lone Na adatom on the H-terminated 4H-SiC(0001) surface, one H per top-layer Si
functional: r2SCAN+rVV10
remark: may depend on the cell and k-mesh
shortest distance to an H atom at the transition state of the lowest-barrier hop: 2.31 Å
transition-state height above the clean surface's topmost atom, for the lowest-barrier hop: 1.70 Å
QTAIM (Bader) charge at the saddle point of the lowest-barrier hop: 0.51 e
size of the adatom's Hirshfeld spin moment at the activated state of the easiest hop: 0.43 Bohr magnetons